Computed values

Task: estimate the r2SCAN-D4//PBE0-D3(BJ) result for the gas-phase reaction CoCp(CO)2 → CoCp(CO) + CO (remark: the same calculation in ωB97M-V missed its lab check).
Answer: ΔH_298K of reaction 191.5 kJ/mol

Q: What does r2SCAN-D4//PBE0-D3(BJ) give for the gas-phase reaction ScBr3 + H2O → ScBr2(OH) + HBr (remark: not checked against measurements)?
A: The ΔH_298K for the reaction is 27.4 kJ/mol.

Task: estimate the ωB97M-V//ωB97X-D3(BJ) result for WCl5 + SiH2I2 → WCl4I + SiH2ClI (gas-phase ligand exchange) (remark: not checked against measurements; strong spin-orbit coupling is left out).
Answer: 298 K reaction enthalpy -15.8 kJ/mol, Gibbs free energy of reaction at 100 °C and 1 bar -19.9 kJ/mol, Gibbs free energy of reaction at 200 °C and 1 bar -21.0 kJ/mol, Gibbs free energy of reaction at 300 °C and 1 bar -22.2 kJ/mol and Gibbs free energy of reaction at 400 °C and 1 bar -23.3 kJ/mol

Task: estimate the rev-vdW-DF2//PBE0-D3(BJ) result for the gas-phase reaction cyclo[CH2CH2CH2CH2CHCH] → chd + H2 (chd: 1,3-cyclohexadiene) (remark: not checked against measurements).
Answer: ΔH_298K of reaction 98.9 kJ/mol

Task: estimate the PBE0-D3(BJ) result for the gas-phase reaction IrCl(cod) + SiH4 → IrH(cod) + SiH3Cl (cod: 1,5-cyclooctadiene) (remark: not checked against measurements).
Answer: ΔH_298K for the reaction 51.0 kJ/mol and molar reaction entropy Δ_rS_m at 298 K and 1 bar 16 J/(mol K)

Task: estimate the CCSD(T)//ωB97X-D3(BJ) result for the gas-phase reaction HfCpCl3 + Si(OH)(OSiH3)3 → HfCp(OH)Cl2 + SiCl(OSiH3)3 (second reactant: a molecular model of a lone silanol; surface modeled: silica) (remark: not checked against measurements).
Answer: 298 K reaction enthalpy 42.2 kJ/mol

Q: What does PBE0-D3(BJ) give for the gas-phase reaction InCl2(StBu) → InCl2(SH) + Me2C=CH2 (remark: not checked against measurements)?
A: The ΔH_298K for the reaction is 85.5 kJ/mol and the molar reaction entropy Δ_rS_m at 298 K and 1 bar is 191 J/(mol K).

Q: What does ωB97M-V//PBE0-D3(BJ) give for the gas-phase reaction SiI3N(C(CH3)(NCH3))(CH3) → SiI3NHCH3 + CH3NCCH2 (remark: not checked against measurements)?
A: The ΔH_298K of reaction is 160.8 kJ/mol.

Task: estimate the PW6B95-D3(BJ)//ωB97X-D3(BJ) result for the gas-phase oxidative addition Rh(acac)(cod) + NH3 → RhH(acac)(NH2)(cod) (acac: acetylacetonate, cod: 1,5-cyclooctadiene) (remark: the same calculation in ωB97M-V missed its lab check on transition metals' reaction enthalpies; a species has a lower, rearranged form).
Answer: 298 K reaction enthalpy 128.5 kJ/mol

Q: What does r2SCAN-D4//ωB97X-D3(BJ) give for SiH2Cl2 + AlCl3 → SiHCl3 + AlHCl2 (gas-phase ligand exchange) (remark: not checked against measurements)?
A: The 298 K reaction enthalpy is 52.9 kJ/mol.

Q: What does r2SCAN+rVV10//PBE0-D3(BJ) give for the gas-phase reaction SiI3CH3 → CH3 + SiI3 (remark: not checked against measurements)?
A: The ΔH_298K of reaction is 322.3 kJ/mol.

Task: estimate the PBE0-D3(BJ) result for the gas-phase reaction Si(NHiPr)(NMe2)3 → SiH(NMe2)3 + HN=CMe2 (remark: not checked against measurements).
Answer: ΔH_298K for the reaction 154.5 kJ/mol and molar reaction entropy Δ_rS_m at 298 K and 1 bar 191 J/(mol K)

Q: What does ωB97M-V//PBE0-D3(BJ) give for the gas-phase reaction Al(CH3CH(CH2)CH3)2Cp → Al(CH3CH(CH2)CH3)2 + Cp (remark: not checked against measurements)?
A: The ΔH_298K of reaction is 354.4 kJ/mol.

Q: What does r2SCAN-D4//PBE0-D3(BJ) give for the gas-phase reaction RhF3 + NH3 → RhF2(NH2) + HF (remark: not checked against measurements; a ground state's spin is unsure)?
A: The ΔH_298K for the reaction is -42.2 kJ/mol.

Q: What does ωB97M(2)//PBE0-D3(BJ) give for the gas-phase reaction HfMe4 + HF → HfMe3F + CH4?
A: The ΔH_298K for the reaction is -238.6 kJ/mol.

Q: What does RPBE//PBE0-D3(BJ) give for the gas-phase reaction HfCp2Cl2 → HfCp2Cl + Cl (remark: not checked against measurements)?
A: The ΔH_298K of reaction is 403.7 kJ/mol.

Q: What does PBE0-D3(BJ) give for the gas-phase reaction Zr(OEt)4 + H2O → Zr(OH)(OEt)3 + EtOH (remark: not checked against measurements)?
A: The ΔH_298K for the reaction is 12.7 kJ/mol and the molar reaction entropy Δ_rS_m at 298 K and 1 bar is 50 J/(mol K).

Q: What does PW6B95-D3(BJ)//ωB97X-D3(BJ) give for the gas-phase conversion of RhCl(CO)2 to Rh(SiCl3)(CO)2 via silylation by Si2Cl6 with release of SiCl4 (remark: not checked against measurements)?
A: The 298 K reaction enthalpy is -81.3 kJ/mol.

Q: What does r2SCAN+rVV10//PBE0-D3(BJ) give for the gas-phase reaction AlH2Cp → AlH + CpH (remark: the same calculation in ωB97M-V missed its lab check)?
A: The ΔH_298K of reaction is 231.2 kJ/mol.

Task: estimate the ωB97M(2)//PBE0-D3(BJ) result for the gas-phase reaction cymene → cyclo[C(C(CH3)2)CHCHC(CH3)CHCH] + H (cymene: p-cymene) (remark: not checked against measurements).
Answer: ΔH_298K of reaction 366.9 kJ/mol

Q: What does CCSD(T)//ωB97X-D3(BJ) give for the gas-phase oxidative addition PtCl2(CO) + SiH2Cl2 → Pt(SiH2Cl)Cl3(CO) (remark: the same calculation in ωB97M-V missed its lab check on transition metals' reaction enthalpies; a species has a lower, rearranged form)?
A: The 298 K reaction enthalpy is -27.0 kJ/mol.

Task: estimate the CCSD(T)//PBE0-D3(BJ) result for the gas-phase reaction CH3CH(CH3)NCHCHNC(CH2)CH3 → CH3C(CH2)NCHCHNC(CH3)CH3 + H (remark: not checked against measurements).
Answer: ΔH_298K of reaction 331.3 kJ/mol

Task: estimate the PBE0-D3(BJ)//ωB97X-D3(BJ) result for the oxidative addition Rh(acac)(CO) (g) + CH3OH (g) → RhH(CH3O)(acac)(CO) (g) (acac: acetylacetonate) (remark: the same calculation in ωB97M-V missed its lab check on transition metals' reaction enthalpies; a species has a lower, rearranged form).
Answer: 298 K reaction enthalpy -28.3 kJ/mol

Q: What does ωB97M-V//ωB97X-D3(BJ) give for the gas-phase silylation Co(tmeda)Cl2 + Si2H6 → Co(tmeda)(SiH3)Cl + SiH3Cl (tmeda: tetramethylethylenediamine) (remark: not checked against measurements)?
A: The 298 K reaction enthalpy is 57.6 kJ/mol, the Gibbs free energy of reaction at 100 °C and 1 bar is 54.5 kJ/mol, the Gibbs free energy of reaction at 200 °C and 1 bar is 53.9 kJ/mol, the Gibbs free energy of reaction at 300 °C and 1 bar is 53.5 kJ/mol and the Gibbs free energy of reaction at 400 °C and 1 bar is 53.1 kJ/mol.